{"formula": "a Si dangling bond (backed by two Si and one O) near the interface of Al2O3 on Si(001)", "case": "0.6 Å into the Si from interface 1, the upper (001) face of Si against Al2O3, total charge 0, reaction: Si-H + NH3 → Si-NH2 + H2", "xc": "r2SCAN+rVV10", "remark": "one path at one site in one model; the bonds that change differ from those named; the products have a lower arrangement; not checked against measurements", "energy of the transition state relative to the final state [eV]": 0.53, "total-energy change from initial to final state [eV]": 0.48}
{"formula": "SiO2 on Si0.5Ge0.5(001) coherently strained to Si", "case": "Si dangling bond (backed by two Si and one Ge, a centre of the Pb family) near the interface, 0.9 Å into the Si0.5Ge0.5 from interface 1, total charge 0, reaction: Si-H + H2O → Si-OH + H2", "xc": "DFT (r2SCAN)", "remark": "one path at one site in one model; not checked against measurements", "energy of the transition state relative to the final state [eV]": 1.85}